Calculated properties

crystal & space group & case & theory & remark & result \\
\hline
monoclinic Cd3In2O8Si & Cm & -2% (100) biaxial strain & DFT-PBE & doubtful & orientationally averaged effective hole mass (harmonic average) 3.518 m₀ \\
Mg2PI & R3m & - & DFT (LDA) & doubtful & orientationally averaged effective hole mass (harmonic average) 0.413 m₀ \\
orthorhombic Ba2O6SnTi & Pmm2 & pressurized to 12 GPa & revPBE & doubtful & orientationally averaged effective hole mass (harmonic average) 1.095 m₀ \\
trigonal AlCu2GaO4 & P312 & - & revPBE & doubtful & orientationally averaged effective hole mass (harmonic average) 3.993 m₀ \\
orthorhombic Au2Br3K & Cmcm & - & PBE+D3 & doubtful & orientationally averaged effective hole mass (harmonic average) 0.921 m₀ \\
double perovskite AlO6SbSr2 & - & +1.5% uniaxial deformation along [110] & DFT-PBE & doubtful & orientationally averaged effective hole mass (harmonic average) 0.968 m₀ \\
cubic BH4K & F-43m & +1% uniaxial deformation along [110] & WC & - & orientationally averaged effective hole mass (harmonic average) 1.481 m₀; strain energy per atom 0.009 meV/atom; applied uniaxial stress (σ > 0 for tension) 0.221 GPa \\
orthorhombic Br5ClCs2Pb2 & Fmm2 & -0.8% (010) biaxial strain & DFT (LDA) & - & orientationally averaged effective hole mass (harmonic average) 0.214 m₀; strain energy per atom 0.714 meV/atom; ⟨σ_∥⟩ (tension positive) -0.403 GPa \\
GaBP2 & R3m & +1.6% biaxial strain in the (0001) plane & PBEsol+D3(BJ) & - & orientationally averaged effective hole mass (harmonic average) 0.257 m₀; strain energy per atom 5.736 meV/atom; ⟨σ_∥⟩ (tension positive) 3.643 GPa \\
vacancy-ordered double perovskite Cl6Rb2Te & Fm-3m & -3.6% (001) biaxial strain, out-of-plane dimension fixed & AM05 & - & orientationally averaged effective hole mass (harmonic average) 1.705 m₀; strain energy per atom 6.277 meV/atom; ⟨σ_∥⟩ (tension positive) -0.989 GPa \\
orthorhombic O8Ti3Zr & C222 & - & GFN1-xTB (tight binding) & doubtful & orientationally averaged effective hole mass (harmonic average) 3.545 m₀ \\
Cu2PbO2 & C2/c & -2.25% biaxial strain in the (001) plane & revPBE+D3(BJ) & doubtful & orientationally averaged effective hole mass (harmonic average) 1.637 m₀ \\
hexagonal NaPSn & P63mc & - & DFT-PBE & - & orientationally averaged effective hole mass (harmonic average) 0.447 m₀ \\
tetragonal Ba3O9Ti2Zr & P4/mmm & +3% (100) biaxial strain & DFT-PBEsol & doubtful & orientationally averaged effective hole mass (harmonic average) 1.275 m₀; strain energy per atom 24.19 meV/atom \\
orthorhombic BrSSb & Pnma & +1% (010) biaxial strain & PBE+D3(BJ) & - & orientationally averaged effective hole mass (harmonic average) 0.751 m₀; strain energy per atom 0.550 meV/atom; ⟨σ_∥⟩ (tension positive) 0.388 GPa \\
rhombohedral LaNaO2 & R-3m & - & DFT-PBE & doubtful & orientationally averaged effective hole mass (harmonic average) 1.210 m₀ \\
Pt4P7Sb & R3 & - & DFT (LDA) & - & orientationally averaged effective hole mass (harmonic average) 0.214 m₀ \\
cubic HfO6Sn2Ti & Fm-3m & - & DFT-PBE & - & orientationally averaged effective hole mass (harmonic average) 0.371 m₀ \\
laffittite (AgAsHgS3) & - & -1% (001) biaxial strain & PBE+D3 & - & orientationally averaged effective hole mass (harmonic average) 1.090 m₀ \\
monoclinic Mg2O6SiTi & Cm & - & vdW-DF-cx & - & orientationally averaged effective hole mass (harmonic average) 3.522 m₀ \\
tetragonal Al2FeLaO6 & I-42m & - & WC & not the ground state & orientationally averaged effective hole mass (harmonic average) 0.911 m₀; largest single-site spin moment (m_max) 4.017 μB \\
monoclinic Ge3Si7 & Cm & +2% (100) biaxial strain, out-of-plane dimension fixed & DFT-PBE & - & orientationally averaged effective hole mass (harmonic average) 0.162 m₀; ⟨σ_∥⟩ (tension positive) 3.695 GPa \\
LiLaTi2O6 & Pmm2 & - & DFT (LDA) & doubtful & orientationally averaged effective hole mass (harmonic average) 1.523 m₀ \\
monoclinic AlGaIn2O6 & Cm & - & revTPSS & doubtful & orientationally averaged effective hole mass (harmonic average) 3.735 m₀ \\
orthorhombic MgO2Zn & Pmc21 & -1.6% uniaxial deformation along [100] & DFT-r2SCAN & doubtful & orientationally averaged effective hole mass (harmonic average) 1.153 m₀ \\
rhombohedral AlInP2 & R3m & +2% (0001) biaxial strain, out-of-plane dimension fixed & vdW-DF-cx & - & orientationally averaged effective hole mass (harmonic average) 0.277 m₀ \\
ZnAl2O4 spinel & Fd-3m & -1.5% biaxial strain in the (001) plane & revPBE & doubtful & orientationally averaged effective hole mass (harmonic average) 0.902 m₀ \\
orthorhombic MoO9W2 & Cmmm & +0.8% (001) biaxial strain & DFT-PBEsol & doubtful: the gap is so narrow that the bands may be inverted & orientationally averaged effective hole mass (harmonic average) 1.866 m₀ \\
InGa4AlP6 & P3m1 & on the lattice of InGa4AlAs6 & DFT-r2SCAN & - & orientationally averaged effective hole mass (harmonic average) 0.278 m₀ \\
tetragonal Pb2SSe & P4/nmm & +0.75% (001) biaxial strain & DFT-PBEsol & doubtful: the gap is so narrow that the bands may be inverted & orientationally averaged effective hole mass (harmonic average) 0.105 m₀ \\
trigonal CdMgO4Zn2 & P3m1 & - & mBJ & - & orientationally averaged effective hole mass (harmonic average) 1.289 m₀ \\
MgAl2S2Se2 & R-3m & -2.4% biaxial strain in the (0001) plane & SCAN & - & orientationally averaged effective hole mass (harmonic average) 0.926 m₀ \\